{"formula": "AgLaSb", "sg": "P6₃/mmc, No. 194", "case": "Ge_Sb defect, substituted fraction x = 1/12", "xc": "r2SCAN+rVV10+SOC", "remark": "doubtful", "substitution energy [eV]": 0.89}
{"formula": "In₅Ir₂Ba", "sg": "Immm, No. 71", "case": "(100) surface plane, 10.9 Å thick film", "xc": "LDA", "work function [eV]": 3.80}
{"formula": "α-WP₂", "case": "(010) surface plane, 4.7 Å thick film", "xc": "r2SCAN", "surface energy [J/m²]": 1.94}
{"formula": "PtCr", "sg": "P4/mmm, No. 123", "case": "v_Cr⁰ defect, supercell of 32 atoms", "xc": "PBEsol", "remark": "not the ground state; doubtful", "density of states within about 0.4 eV of the Fermi level [states/eV per atom]": 0.799, "spin polarisation near the Fermi level [%]": 4.77, "net spin moment of the cell [μB]": 3.385, "largest spin moment on one atom [μB]": 2.395}
{"formula": "Mn₂Rb₃Br₇", "sg": "I4/mmm, No. 139", "case": "(001) surface plane, 13.6 Å thick film", "xc": "r2SCAN+rVV10", "remark": "not the ground state", "computed band gap [eV]": 2.05}
{"formula": "W₈ZnN₉", "sg": "R3m, No. 160", "case": "well-separated dopants", "xc": "HSE06", "remark": "doubtful: it includes the strain energy of another functional's geometry", "interaction energy of the pair (negative for attraction) [eV]": 0.391}
{"formula": "In3GaAl3P7", "sg": "Imm2", "case": "neutral Li interstitial, 28-atom cell", "xc": "r2SCAN", "largest shift of a host atom [Å]": 0.098}
{"formula": "YCo2Si2", "sg": "I4/mmm", "case": "Ge substituting for Si, 25% Ge", "xc": "SCAN", "density of states within about 0.4 eV of the Fermi level [states/eV per atom]": 0.515}
{"formula": "InCrO2", "sg": "R-3m", "xc": "r2SCAN", "energy of formation [eV per atom]": -1.88}
{"formula": "monoclinic WO3", "sg": "P21/c", "case": "Mg substituting for W (site 1 of 2), 1 in 8", "xc": "DD-r2SCANH", "remark": "doubtful", "computed widest gap near the Fermi level [eV]": 0.715, "expt.": "WO3 (P21/c): band gap = 2.6 eV (n-type)"}
{"formula": "Hg₂Ca₃As₂P₂", "sg": "Cm, No. 8", "xc": "PBEsol", "density of states within about 0.4 eV of the Fermi level [states/eV per atom]": 0.125, "energy of mixing from Ca3Hg2As4 and Ca3Hg2P4 in the C2/m structure [meV/atom]": 8.694}
{"formula": "TiSrP₂O₈", "sg": "C2/c, No. 15", "case": "Cl_O defect (site 4 of 4), 3.12% Cl doping", "xc": "PBEsol+DMFT", "remark": "doubtful: the result may have an error that comes from the set-up or the analysis", "largest lasting moment of a d shell in the paramagnet [μB]": 0.019, "largest instantaneous moment of a d shell [μB]": 1.064}
{"formula": "InGa7P6As2", "sg": "Cm", "xc": "PBEsol", "bulk modulus [GPa]": 78}
{"formula": "VZr₄Hf₃N₈", "sg": "R3̄m, No. 166", "case": "neutral vanadium-on-Zr antisite defect (site 2 of 2), supercell of 32 atoms", "xc": "r2SCAN", "remark": "doubtful", "density of states within about 0.4 eV of the Fermi level [states/eV per atom]": 0.254, "net spin moment of the cell [μB]": 6.431}
{"formula": "Ba8AuIn2", "sg": "C2/m", "xc": "PET-MAD-S 1.6 (machine-learned potential)", "volume [Å³ per atom]": 43.8}
{"formula": "AlGaTe5", "sg": "P1", "xc": "rVV10", "remark": "doubtful: it relaxed to a cell whose proportions differ from the given one's by over 8%", "energy of mixing from Al2Te5 and Ga2Te5 in the C2/m structure [meV/atom]": 0.879}